a free-standing (111) film of 3 cation layers cut from cubic P-43m ZrO2, bare, held to its symmetry; one-shot HSE06 on r2SCAN+rVV10 orbitals and geometries (remark: not checked against measurements; keeps its phase only while its symmetry is held; the k-mesh can miss a band edge); ionization potential (IP) at the face with the higher vacuum level 7.81 eV; ionisation potential referenced to the lower of the two faces' vacuum levels 7.76 eV; EA (higher-vacuum-level surface) 2.36 eV; electron affinity (EA) on the lower-vacuum-level side 2.31 eV; calculated electronic band gap (counting any surface states) 5.45 eV
the gas-phase dissociative ionization e⁻ + TeH(iPr) → TeH + iPr⁺ + 2 e⁻; B2GP-PLYP-D3(BJ)//ωB97X-D3(BJ) (remark: not checked against measurements); minimum energy thermochemically required for the reaction at 0 K 9.36 eV